Calculated properties

Ba2MoNdO6(010) surface (P-1, #2), a half-occupied layer of Nd termination above BaO2; r²SCAN+U (remark: The ionisation energy lies outside the usual range, so it may be wrong; 4f moments left out); μ_loc (topmost Mo atoms) 0.47 μ_B
orthorhombic Ba2SiO4 (Pnma), interstitial Si; hybrid DFT (HSE06); (+2/+4) level relative to the valence band maximum 3.25 eV; (+2/+4) level's depth below the conduction band minimum 3.17 eV; (+1/+2) level relative to the valence band maximum 3.70 eV; (+1/+2) level's depth below the conduction band minimum 2.72 eV; (0/+1) level relative to the valence band maximum 4.36 eV; (0/+1) level's depth below the conduction band minimum 2.06 eV